Computed values

Q: What does PBE0-D3(BJ)//ωB97X-D3(BJ) give for the gas-phase adduct of CuI with SiH4 preceding the silylation step that forms Cu(SiH3) and HI (singlet) (remark: not checked against measurements)?
A: The H − H(separated reactants) at 298 K is -82.4 kJ mol⁻¹.

Q: What does RPBE ΔSCF on r²SCAN+rVV10 geometries give for an Al atom (bonded to 3 Cl, and to Ni of the surface) of intact adsorbed AlCl3 on bare NiAl (110) substrate (coverage 1.08 per nm²) (remark: its lab check passed, but had no case like this; its calibration, in a metal, may not carry over)?
A: The Al 2p3/2 core-level binding energy relative to EF (calibrated against one experimental peak) is 73.88 eV.

Q: What does optB88-vdW//rev-vdW-DF2 give for the reaction Ru(EtCp)(dmpd)* + O* → Ru(dmpd)* + cyclo[C(CH2CH3)(O)CHCHCHCH]* on Ru(0001) (dmpd: 2,4-dimethylpentadienyl) (remark: this method puts whole depositions too far uphill; an adsorbed state has a lower form, perhaps behind a barrier)?
A: The energy change of the surface reaction, each species adsorbed on its own is -0.85 eV.

Task: estimate the r²SCAN+rVV10 result for the reaction HCl(g) → HCl(surface, split or whole) on hydroxylated m-HfO2(-111) with singly coordinated and bridging OH at 2.3 and 2.3 per nm² respectively, after HCl adsorption of 0.8 per nm² (1.31 nm² cell) (remark: not checked against measurements).
Answer: mean energy of reaction for building up this coverage from zero -1.93 eV

Q: What does r²SCAN ΔSCF give for an O atom (neighbours Zn at 1.89 Å (which has 3 O), Ga at 1.92 Å (4 O), Ga at 2.13 Å (5 O), In at 2.22 Å (5 O); 1.81 Å from the defect) at an O vacancy (charge +2; the missing O was bonded to 1 In, 1 Ga and 2 Zn; nearest metals Zn at 2.0 Å, Ga at 2.1 Å, Zn at 2.1 Å, In at 2.9 Å and Zn at 3.1 Å) in amorphous InGaZnO4 of low density (4.75 g/cm³) (remark: not checked against measurements; a learned potential made the glass; without the cell's charged background, about 0.2 eV higher per unit of positive charge)?
A: The EB(O 1s) − ⟨EB(O 1s, defect-free film)⟩ is 0.83 eV.

Q: What does HSE06 give for an N vacancy near the interface of Si3N4 on the polar faces of Al0.25Ga0.75N (0.8 Å into the Al0.25Ga0.75N from interface 2, the N face, (000-1), of Al0.25Ga0.75N against Si3N4, at a site bonded to 3 Ga + 1 Si) (remark: one site in one model; shallow levels aren't counted)?
A: The charge state with minimum formation energy at the Al0.25Ga0.75N VBM is 3 e and the q (EF at Al0.25Ga0.75N CBM) is -1 e.

Q: What does HSE06 on r²SCAN geometries give for an O atom (neighbours Ga at 1.86 Å (which has 4 O), In at 2.09 Å (4 O), In at 2.37 Å (6 O), In at 2.43 Å (6 O); 3.34 Å from the defect) at an O vacancy (charge +1; the missing O was bonded to 4 In; nearest metals In at 2.0 Å, In at 2.4 Å, In at 2.6 Å, In at 2.6 Å and Zn at 3.3 Å) in non-crystalline In–Ga–Zn oxide with [In]:[Ga]:[Zn] = 5:1:3 (remark: not checked against measurements; a learned potential made the glass; it may ionize in a larger cell)?
A: The ¹⁷O isotropic hyperfine coupling constant is -61.7 MHz, the smallest-magnitude ¹⁷O A-tensor principal component is -49.8 MHz, the ¹⁷O hyperfine tensor eigenvalue of second-largest magnitude is -50.1 MHz and the principal ¹⁷O HFCC (largest in magnitude) is -85.2 MHz.

Task: estimate the r²SCAN on HSE06 geometries result for a substitutional Fe dopant in silicon (charge 0, spin 2, about Cs symmetry, nucleus: Si with 4 Si at 2.34 to 2.36 Å, 3.87 Å from the atom with the most spin, mean of 2 alike) (remark: the isotropic part lacks core polarization).
Answer: A_iso(²⁹Si) -4.84 MHz and anisotropic part b of the silicon-29 hyperfine interaction (where A∥ = a + 2b) -0.83 MHz